Computed values

## Rb$_{2}$CuO$_{2}$Cl$_{4}$ (space group I4/mmm, #139)
r²SCAN+SOC results
spin magnetization μ₀M: 0.15 T

## Ti$_{3}$MgLa$_{4}$O$_{12}$ (space group P$\bar{1}$, #2)
r²SCAN+U results
magnetic polarization J: 0.094 T

## V$_{4}$YCa$_{3}$O$_{12}$ (space group Pm, #6)
r²SCAN+U results
elastic constant C$_{44}$: 123 GPa
elastic constant C$_{55}$: 116 GPa
elastic constant C$_{66}$: 96.2 GPa
elastic constant C$_{15}$: 5.6 GPa
elastic constant C$_{25}$: 0.1 GPa
elastic constant C$_{35}$: 1.8 GPa

## CoLi$_{2}$NaH$_{6}$ (space group P$\bar{3}$m1, #164)
r2SCAN meta-GGA results
conduction-band effective mass parallel to the ab plane: 0.65 m_0
electron effective mass along [001]: 0.84 m_0